Calculated properties

Crystal & Functional & Remark & log10 k_fwd (s⁻¹) at 200 °C & log10 k_fwd (s⁻¹) at 300 °C & log10 k_fwd (s⁻¹) at 400 °C & log10 of the site-normalized backward rate constant in s⁻¹ at unit coverages, 300 °C \\
\hline
cyclo[C(CHC)CHCCHCHCH]* → cyclo[C(CHC)CCCHCHCH]* + H* on Ru(10-11) & harmonic transition-state theory on rev-vdW-DF2 & this method missed its lab check on barriers & 7.6 & 8.6 & 9.3 & 5.9 \\